DFT results

- PdPtTe2 in P-3m1, 1 + 1 superlattice: r2SCAN D_calc 10.56 g/cc, mean NN distance 2.801 Å, a 4.195 Å, cell length c 5.742 Å, avg. distance from Pt to its 8 NNs 2.808 Å, avg. distance from Pd to its 8 NNs 2.851 Å